formula	space group	system	theory	result
La3Os2O10	C2/m	-	r2SCAN	formation enthalpy -2.54 eV/atom
Cr2Rh3	Cmcm	-	r2SCAN+rVV10	crystal density 10.25 g/cc; energy relative to competing phases 38 meV per atom; E$_{coh}$ per atom 5.10 eV/atom; density of states at the Fermi level 0.93 per eV per atom
Hf$_3$CuN	Cmcm, #63	(0 1 0) facet	r2SCAN	specific surface energy 2.30 J m-2
Sr$_2$Zn$_2$As$_3$	C2/m, #12	-	HSE06	computed VBM–CBM gap 0.65 eV